Calculated properties

amorphous mixed oxide of indium, gallium and zinc in the atomic proportions 4:2:3, O atom (neighbours Ga at 1.83 Å (which has 4 O), Zn at 2.00 Å (4 O), In at 2.11 Å (5 O); 2.72 Å from the defect) at an O vacancy (charge 0; the missing O was bonded to 2 In and 2 Zn; nearest metals Zn at 1.8 Å, In at 1.9 Å, Zn at 2.1 Å, In at 2.4 Å and Ga at 3.4 Å) | r2SCAN with a full core hole (remark: such values missed their lab check; a learned potential made the glass) | O K-edge XAS onset shift vs. the same atom in the defect-free structure -0.25 eV | defect-induced shift of the same atom's O K-edge absorption centroid -0.11 eV